Computed values

| compound | system | functional | remark | mean bond distance of the stretching bonds [Å] |
|---|---|---|---|---|
| AlN(10-10), with one NH2 on each top Al and one H on each top N | band of the antisymmetric N-H stretch of hydrogen-bonded NH2 bonded to Al (one mode per cell) at the reacting site after the step N-H* + Hf(NMe2)4 → N-Hf(NMe2)3* + HNMe2, 0.9 nm² cell | rev-vdW-DF2 | the product may have lower forms | 1.024 |
| Si(100)-(2×1), with one H on each dimer atom | band of the antisymmetric C-H stretch of CH3 bonded to O (the higher in wavenumber of 2 such; 2 modes per cell) at the reacting site after the step Si-H* + Si(nPr)(OMe)3 → Si-Si(nPr)(OMe)2* + MeOH, 1.2 nm² cell | PBEsol | the product may have lower forms | 1.104 |